DFT results

Task: estimate the rev-vdW-DF2 result for an ordered monolayer of the alkene C6H12 (Ge-H* + R-CH=CH2 → Ge-CH2CH2R*, R = butyl) on Ge(111) surface whose outermost atoms are each bonded to one terminal H (4.81 molecules per nm², 2 per cell) (remark: not checked against measurements).
Answer: reaction energy per molecule (from the uncoated surface and the gas, negative if favourable) -1.59 eV and reaction energy per area (from the uncoated surface and the gas, negative if favourable) -7.7 eV/nm²

Q: What does optB88-vdW on rev-vdW-DF2 geometries give for an ordered monolayer of the carboxylic acid C12H25NO2 (R-COOH → RCOO* + H*, R = 11-aminoundecyl, H* on a surface anion) on bare wurtzite ZnO(10-10) (2.98 molecules per nm², 1 per cell) (remark: not checked against measurements)?
A: The reaction energy per molecule (from the uncoated surface and the gas, negative if favourable) is -3.73 eV.

Task: estimate the BEEF-vdW on rev-vdW-DF2 geometries result for an ordered monolayer of the amine C10H6F17N (R-NH2 → RNH2*, R = 1H,1H,2H,2H-perfluorodecyl) on pristine (010) surface of β-Ga$_{2}$O$_{3}$ (2.91 molecules per nm², 2 per cell) (remark: not checked against measurements; the uncoated surface has a lower, rebuilt form).
Answer: reaction energy per molecule (from the uncoated surface and the gas, negative if favourable) -2.19 eV

Q: What does r2SCAN+rVV10 on rev-vdW-DF2 geometries give for an ordered monolayer of the amine C18H39N (R-NH2 → RNH2*, R = octadecyl) on bare rutile GeO$_{2}$(110) (4.2 molecules per nm², 3 per cell) (remark: not checked against measurements; sensitive to the slab's thickness; not every molecule is bonded to the surface)?
A: The reaction energy per molecule (from the uncoated surface and the gas, negative if favourable) is -2.98 eV.

Task: estimate the optB88-vdW on rev-vdW-DF2 geometries result for an ordered monolayer of the sulfonic acid C18H38O3S (R-SO3H → RSO3* + ½ H2, R = octadecyl) on bare Pt(111) surface (3.75 molecules per nm², 1 per cell) (remark: not checked against measurements).
Answer: reaction energy per molecule (from the uncoated surface and the gas, negative if favourable) -2.63 eV

Q: What does r2SCAN+rVV10 on rev-vdW-DF2 geometries give for an ordered monolayer of the sulfonic acid C4H10O3S (R-SO3H → RSO3* + ½ H2, R = butyl) on bare TiN(100) (4.48 molecules per nm², 2 per cell) (remark: not checked against measurements)?
A: The reaction energy per molecule (from the uncoated surface and the gas, negative if favourable) is -3.19 eV and the work function of the uncoated surface is 2.79 eV.

Task: estimate the BEEF-vdW on rev-vdW-DF2 geometries result for an ordered monolayer of the amine C12H27N (R-NH2 → RNH2*, R = dodecyl) on bare Ta(110) surface (5.21 molecules per nm², 2 per cell) (remark: not checked against measurements).
Answer: reaction energy per molecule (from the uncoated surface and the gas, negative if favourable) -1.39 eV and work function of the uncoated surface 5.01 eV

Q: What does rev-vdW-DF2 give for an ordered monolayer of the alkyne C10H18 (R-C≡CH → RCC* + ½ H2, R = octyl) on bare Ag(111) surface (3.97 molecules per nm², 2 per cell) (remark: not checked against measurements)?
A: The reaction energy per molecule (from the uncoated surface and the gas, negative if favourable) is -0.63 eV, the reaction energy per area (from the uncoated surface and the gas, negative if favourable) is -2.5 eV/nm² and the work function of the uncoated surface is 4.80 eV.

Task: estimate the r2SCAN+rVV10 on rev-vdW-DF2 geometries result for an ordered monolayer of the silanetriol C8H20O3Si (O-H* + R-Si(OH)3 → O-Si(OH)2R* + H2O, R = octyl) on hydroxylated monoclinic HfO$_{2}$(-111) with 2.3 terminal and 2.3 bridging OH per nm² (2.29 molecules per nm², 1 per cell) (remark: not checked against measurements; the silanes aren't cross-linked; protons moved, so the layer isn't quite the equation's product; includes a rearrangement of the surface).
Answer: reaction energy per molecule (from the uncoated surface and the gas, negative if favourable) -2.29 eV

Task: estimate the optB88-vdW on rev-vdW-DF2 geometries result for an ordered monolayer of the sulfonic acid C4H10O3S (R-SO3H → RSO3* + H*, R = butyl, H* on a surface anion) on unfunctionalized AlN(10-10) (2.59 molecules per nm², 2 per cell) (remark: not checked against measurements).
Answer: reaction energy per molecule (from the uncoated surface and the gas, negative if favourable) -5.45 eV

Q: What does rev-vdW-DF2 give for an ordered monolayer of the carboxylic acid C7HF5O2 (R-COOH → RCOO* + ½ H2, R = pentafluorophenyl) on bare Ru(0001) surface (3.17 molecules per nm², 2 per cell) (remark: not checked against measurements)?
A: The reaction energy per molecule (from the uncoated surface and the gas, negative if favourable) is -1.80 eV, the reaction energy per area (from the uncoated surface and the gas, negative if favourable) is -5.7 eV/nm² and the work function of the uncoated surface is 5.36 eV.

Q: What does optB88-vdW on rev-vdW-DF2 geometries give for an ordered monolayer of the thiol C12H26S (R-SH → RS* + ½ H2, R = dodecyl) on bare Ni(111) (4.81 molecules per nm², 1 per cell) (remark: not checked against measurements)?
A: The reaction energy per molecule (from the uncoated surface and the gas, negative if favourable) is -2.96 eV.